{"compound": "the aqueous cleavage of the Si-O bond of Si(CH3)3-OSiH3 (a cluster model of a low-k organosilicate) by H2O2 (keeping its O-O bond)", "system": "3 further explicit waters, etchant at 1 mol/L, associative path", "method": "LC-ωPBE-D3(BJ)/SMD//B3LYP-D4", "remark": "this method missed its lab check", "largest free energy barrier at 25 °C measured from the reactants or any preceding minimum [kJ/mol]": 140.3, "log10 of the reaction rate per bond in 1/s from the Eyring equation at 25 °C with 1 M etchant": -11.8}